Task: estimate the HSE06 ΔSCF on r2SCAN+rVV10 geometries result for a surface Al atom (bonded to 3 O, and to O of the adsorbate; 0.3 Å above the adsorbate-free surface's top heavy atom) beside intact adsorbed acetic acid on bare, unpassivated (0001) surface of the α polymorph of Al2O3 (surface coverage 0.73 nm⁻²) (remark: its calibration, in a metal, may not carry over; at best metastable, as a reacted form is lower).
Answer: E_B(Al 2p3/2) (adsorbate-free surface E_vac = 0, calibrated to one experimental line) 78.48 eV